First-principles data

compound & symmetry & system & functional & remark & result \\
\hline
ordered Al0.5Ga0.5 & Cm, no. 8 & - & PBEsol & - & density of electronic states g(E) within roughly 0.4 eV on either side of the Fermi level 0.249 states/eV per atom; ω_max(Γ) of the simulation cell 376.8 cm-1 \\
As4 Ba2 Co1 Ir3 & C222, no. 21 & - & BLYP & - & density of electronic states g(E) within roughly 0.4 eV on either side of the Fermi level 0.598 states/eV per atom; DOS spin polarization near EF 8.10 %; highest spin moment of any atom 0.607 μB \\
V2 Zn3 & P-1, no. 2 & - & HISS & - & density of electronic states g(E) within roughly 0.4 eV on either side of the Fermi level 0.239 states/eV per atom; DOS spin polarization near EF -26.24 %; highest spin moment of any atom 1.052 μB \\
ordered NbSe0.5S1.5 & P-3m1, no. 164 & - & rev-vdW-DF2 & - & density of electronic states g(E) within roughly 0.4 eV on either side of the Fermi level 0.537 states/eV per atom \\
W2Nb2SSe7 & P3m1 & - & LDA & - & density of electronic states g(E) within roughly 0.4 eV on either side of the Fermi level 0.405 states/eV per atom \\
Sc2ZrTiAu8 & I4/mmm & - & HSE06 & - & density of electronic states g(E) within roughly 0.4 eV on either side of the Fermi level 0.239 states/eV per atom; DOS spin polarization near EF 1.63 %; highest spin moment of any atom 0.985 μB \\
Cl1 Mg1 O4 Ru1 & C2/m, no. 12 & - & r2SCAN & - & density of electronic states g(E) within roughly 0.4 eV on either side of the Fermi level 0.376 states/eV per atom; DOS spin polarization near EF 88.46 %; ω_max(Γ) of the simulation cell 931.7 cm-1; highest spin moment of any atom 0.449 μB \\
C2 Si1 Ta2 Zr1 & P63mc, no. 186 & - & SCAN & - & density of electronic states g(E) within roughly 0.4 eV on either side of the Fermi level 0.339 states/eV per atom \\
Ni1 Ti1 V3 Zn1 & I4/mmm, no. 139 & - & PBEsol & - & density of electronic states g(E) within roughly 0.4 eV on either side of the Fermi level 1.034 states/eV per atom; ω_max(Γ) of the simulation cell 333.9 cm-1 \\
Al1 Mo5 & P2/m, no. 10 & - & r2SCAN+D3(BJ)-ATM & - & density of electronic states g(E) within roughly 0.4 eV on either side of the Fermi level 0.808 states/eV per atom \\
Hf1 Nb1 Se6 Ti1 & R3, no. 146 & - & OFR2 & - & density of electronic states g(E) within roughly 0.4 eV on either side of the Fermi level 0.481 states/eV per atom \\
InAu2Bi & P1 & - & optB88-vdW & - & density of electronic states g(E) within roughly 0.4 eV on either side of the Fermi level 0.385 states/eV per atom \\
Ti4CoCuAl4 & Amm2 & - & HSE06 & - & density of electronic states g(E) within roughly 0.4 eV on either side of the Fermi level 0.479 states/eV per atom; Hill shear modulus 80.53 GPa; VRH Young's modulus 200.1 GPa; ω_max(Γ) of the simulation cell 348.8 cm-1; polycrystalline Poisson's ratio ν (Hill average) 0.243; longitudinal wave velocity of the polycrystalline aggregate 7.051 km s⁻¹ \\
Al1 Ga2 Ni3 & P4/mmm, no. 123 & - & r2SCAN & - & density of electronic states g(E) within roughly 0.4 eV on either side of the Fermi level 0.447 states/eV per atom \\
L10 ZnPt & P4/mmm, no. 123 & - & PBEsol & - & density of electronic states g(E) within roughly 0.4 eV on either side of the Fermi level 0.215 states/eV per atom; ω_max(Γ) of the simulation cell 223.3 cm-1 \\
Co1 Lu3 Ni2 & P4/mmm, no. 123 & - & r2SCAN & - & density of electronic states g(E) within roughly 0.4 eV on either side of the Fermi level 0.519 states/eV per atom; DOS spin polarization near EF 10.36 %; ω_max(Γ) of the simulation cell 171.7 cm-1; highest spin moment of any atom 1.351 μB \\
Hf1 S4 Se6 Ti4 & P3m1, no. 156 & under uniaxial strain of -2.4% in the [1-100] direction & v2-sregTM & - & density of electronic states g(E) within roughly 0.4 eV on either side of the Fermi level 0.305 states/eV per atom \\
Ir2 La1 Nb1 Ta1 & F222, no. 22 & - & r2SCAN & - & density of electronic states g(E) within roughly 0.4 eV on either side of the Fermi level 0.593 states/eV per atom; ω_max(Γ) of the simulation cell 253.1 cm-1; mixing energy relative to LaTa2Ir2 and LaNb2Ir2 in the I4/mmm structure 1.197 meV per atom \\
Co3 Ru3 Ta2 & Fmmm, no. 69 & - & r2SCAN & - & density of electronic states g(E) within roughly 0.4 eV on either side of the Fermi level 0.972 states/eV per atom; ω_max(Γ) of the simulation cell 272.6 cm-1; mixing energy relative to TaCo3 and TaRu3 in the Pm-3m structure 26.60 meV per atom \\
CsCl-type RuGa & - & - & r2SCAN-L & - & density of electronic states g(E) within roughly 0.4 eV on either side of the Fermi level 0.865 states/eV per atom \\
Li1 Sn1 & P2/m, no. 10 & - & OFR2 & - & density of electronic states g(E) within roughly 0.4 eV on either side of the Fermi level 0.285 states/eV per atom \\
Ca2 Ni1 O6 Sb1 & Fm-3m, no. 225 & - & TM & - & density of electronic states g(E) within roughly 0.4 eV on either side of the Fermi level 0.151 states/eV per atom \\
Ag3 Bi6 Ni2 Pt1 & R-3, no. 148 & - & OFR2 & - & density of electronic states g(E) within roughly 0.4 eV on either side of the Fermi level 0.402 states/eV per atom \\
Au2 Mg1 Mn1 N2 Ni4 & I4/mmm, no. 139 & - & r2SCAN+rVV10 & not the ground state & density of electronic states g(E) within roughly 0.4 eV on either side of the Fermi level 0.491 states/eV per atom; DOS spin polarization near EF -4.01 %; highest spin moment of any atom 3.204 μB; mixing energy relative to MgNi2AuN and MnNi2AuN in the P4/mmm structure -28.20 meV per atom \\
In2 O8 Sb1 W1 & Cmmm, no. 65 & - & HSE06 & - & density of electronic states g(E) within roughly 0.4 eV on either side of the Fermi level 0.102 states/eV per atom \\
Nb1 Sc1 Se4 & P2/c, no. 13 & - & AM05 & - & density of electronic states g(E) within roughly 0.4 eV on either side of the Fermi level 0.337 states/eV per atom \\
ordered Zr0.5Ti0.5Ni3 & Cmmm, no. 65 & - & r2SCAN & - & density of electronic states g(E) within roughly 0.4 eV on either side of the Fermi level 0.877 states/eV per atom; ω_max(Γ) of the simulation cell 263.4 cm-1; mixing energy relative to TiNi3 and ZrNi3 in the I4/mmm structure 15.07 meV per atom \\
Y2SnGe & Pm & - & r2SCAN+D3(BJ) & - & density of electronic states g(E) within roughly 0.4 eV on either side of the Fermi level 0.479 states/eV per atom; mixing energy relative to YSn and YGe in the Cmcm structure 29.04 meV per atom \\
Ag1 Ca8 Pd3 & P422, no. 89 & - & SG4 & - & density of electronic states g(E) within roughly 0.4 eV on either side of the Fermi level 0.679 states/eV per atom \\
Ag2 Au2 Ba1 Mg4 Sr1 & Amm2, no. 38 & - & rVV10 & - & density of electronic states g(E) within roughly 0.4 eV on either side of the Fermi level 0.526 states/eV per atom; mixing energy relative to BaMg2AuAg and SrMg2AuAg in the I4mm structure 3.914 meV per atom \\
Al1 In1 Ir6 V4 & I4/mmm, no. 139 & - & AM05 & - & density of electronic states g(E) within roughly 0.4 eV on either side of the Fermi level 0.831 states/eV per atom \\
Ti4ZrS5Se5 & P3m1 & - & sX-LDA & - & density of electronic states g(E) within roughly 0.4 eV on either side of the Fermi level 0.152 states/eV per atom \\